Calculated properties

formula; space group; system; theory; remark; result
monoclinic C5H8NO3PS; P2_1/c; under an applied pressure of 1.5 GPa; MACE-MPA-0+D3(BJ) (machine-learned potential); doubtful: it relaxed to a cell whose proportions differ from the given one's by over 8%; lowest optical phonon frequency at Γ (imaginary shown as negative) 31.79 cm-1
trigonal GeSi3C3Sn; P3m1; -3% [0001] uniaxial strain; r2SCAN; doubtful; strain energy 14.19 meV per atom
cubic LiBa4Ta3O12; Im-3m; -; HSE06; -; "strong-absorption edge at α = 10 × 10⁴ cm⁻¹ 4.922 eV; reflectivity at 589 nm 12.21 %; refractive index n (λ = 589 nm) 2.074; optical constant k at λ = 589 nm 0.000; refractive index n (λ = 193 nm) 2.232; optical constant k at λ = 193 nm 0.609"
orthorhombic Mg4SSe2Te; Ama2; -; BLYP; -; "harmonic average of the effective mass of holes over crystal directions 0.543 m_e; median of the energy distribution of optical transitions 5.725 eV; total-energy difference E − E(ordered I-42m) 12.30 meV per atom"
tetragonal Ru3Co3Ni; I4mm; -; r2SCAN; -; "DOS near EF (about ±0.2 eV) 0.975 states/eV per atom; spin polarization ratio near the Fermi energy -18.54 %; largest atomic spin magnetic moment 2.060 Bohr magnetons"
monoclinic H2V2O5; C2/m; (001) biaxial strain, ε = -2.4%; PBEsol; -; magnetization M 0.2 μB/atom
tetragonal V2Si; I4/mmm; -; r2SCAN-L; -; "DOS near EF (about ±0.2 eV) 0.553 states/eV per atom; avg. Fermi velocity vF 3.357 10⁵ m/s"
trigonal InGa3AsSb3; P3m1; in the InGa3PSb3 lattice; r2SCAN; -; "reflectivity at 589 nm 39.03 %; refractive index n (λ = 589 nm) 4.230; optical constant k at λ = 589 nm 0.631; refractive index n (λ = 193 nm) 0.998; optical constant k at λ = 193 nm 2.392"